Calculated properties

crystal & symmetry & method & magnetic moment [μB per atom] \\
\hline
VF2 & P-3m1 & r²SCAN+U & 0.00 \\
Na2TiV2O8 & C2/m & r²SCAN+rVV10 & 0.00 \\
CuIMnS & No. 129 & GGA-PBE & 0.00 \\
Te$_2$Tl & No. 71 & r²SCAN+rVV10 & 0.00 \\
F$_6$FeKMo & No. 8 & r²SCAN+U & 0.00 \\
NOTe$_2$Th$_2$ & No. 71 & optB86b-vdW & 0.00 \\
AlH$_6$LiMg & No. 163 & r²SCAN & 0.00 \\
H$_8$N$_2$Se$_4$ & No. 5 & r²SCAN+rVV10 & 0.00 \\